First-principles data

r2SCAN+D3(BJ) run on triclinic GaS2 (space group P-1) finished: theoretical band gap = 1.40 eV
MS2 run on tetragonal OSSb (space group I4/mmm) finished: density of states within about 0.2 eV of the Fermi level = 0.075 states/eV per atom
rMS-RPBEl run on monoclinic AuSb (space group P2_1/m) finished: density of states within about 0.2 eV of the Fermi level = 0.414 states/eV per atom, mean Fermi velocity = 10.79 10⁵ m/s
BEEF-vdW run on tetragonal Co4Si (space group I4/m), spins parallel finished: net moment = 0.96 μB per atom
LAK run on orthorhombic HfNb3Pt8 (space group Immm) (remark: doubtful: it includes the strain energy of another functional's geometry) finished: energy of formation = -0.86 eV per atom
AM05 run on monoclinic AgBiCa2S4 (space group P2/m) finished: hole mass (harmonic mean over directions) = 0.507 m_e
DFT-PBEsol run on Ti3Mo5 (space group P4/mmm) finished: density of states within about 0.2 eV of the Fermi level = 1.024 states/eV per atom
PET-OMAD-S (machine-learned potential) run on trigonal C3Ge2Sn5 (space group P3m1), +2.25% shear strain between [1-100] and [11-20] finished: energy relative to the unstrained cell = 1.071 meV/atom, shear stress = 0.737 GPa